Simulation summary

CrCuRbTe2S (No. 11) by r2SCAN+rVV10 -> plasma frequency 2.37 eV, rms Fermi velocity 4.08 ×10⁵ m/s, resistivity times mean free path 38.4 ×10⁻¹⁶ Ω m², lowest plasma frequency 0.32 eV, highest plasma frequency 3.51 eV, resistivity times mean free path along best axis 19.5 ×10⁻¹⁶ Ω m²
Sn5Mg3 (No. 123) by r2SCAN meta-GGA -> plasma frequency 7.84 eV, rms Fermi velocity 11.3 ×10⁵ m/s, resistivity times mean free path 9.93 ×10⁻¹⁶ Ω m², lowest plasma frequency 5.70 eV, highest plasma frequency 8.72 eV, resistivity times mean free path along best axis 8.30 ×10⁻¹⁶ Ω m²
GaAu4Mg3 (No. 123) by r2SCAN meta-GGA -> plasma frequency 7.54 eV, rms Fermi velocity 12.3 ×10⁵ m/s, resistivity times mean free path 10.8 ×10⁻¹⁶ Ω m², lowest plasma frequency 7.16 eV, highest plasma frequency 7.72 eV, resistivity times mean free path along best axis 10.4 ×10⁻¹⁶ Ω m²
Mg3Rh2Sn2 (R-3m) by r2SCAN meta-GGA -> plasma frequency 5.50 eV, rms Fermi velocity 8.14 ×10⁵ m/s, resistivity times mean free path 13.9 ×10⁻¹⁶ Ω m², lowest plasma frequency 2.06 eV, highest plasma frequency 6.57 eV, resistivity times mean free path along best axis 9.88 ×10⁻¹⁶ Ω m²
Mo2Ti4C3P3 (No. 15) by r2SCAN meta-GGA -> plasma frequency 2.78 eV, rms Fermi velocity 3.29 ×10⁵ m/s, resistivity times mean free path 23.2 ×10⁻¹⁶ Ω m², lowest plasma frequency 2.47 eV, highest plasma frequency 3.00 eV, resistivity times mean free path along best axis 20.6 ×10⁻¹⁶ Ω m²
Al4Pt2Hf3 (No. 12) by r2SCAN meta-GGA -> plasma frequency 3.13 eV, rms Fermi velocity 3.66 ×10⁵ m/s, resistivity times mean free path 19.7 ×10⁻¹⁶ Ω m², lowest plasma frequency 2.73 eV, highest plasma frequency 3.60 eV, resistivity times mean free path along best axis 15.0 ×10⁻¹⁶ Ω m²
IrSr6Ba2 (No. 225) by r2SCAN meta-GGA -> plasma frequency 2.13 eV, rms Fermi velocity 3.47 ×10⁵ m/s, resistivity times mean free path 39.7 ×10⁻¹⁶ Ω m², spin polarisation of current -17 %
Pt6Rh2Co (No. 12) by r2SCAN meta-GGA -> plasma frequency 5.81 eV, rms Fermi velocity 4.42 ×10⁵ m/s, resistivity times mean free path 7.24 ×10⁻¹⁶ Ω m², lowest plasma frequency 3.90 eV, highest plasma frequency 7.04 eV, resistivity times mean free path along best axis 4.74 ×10⁻¹⁶ Ω m²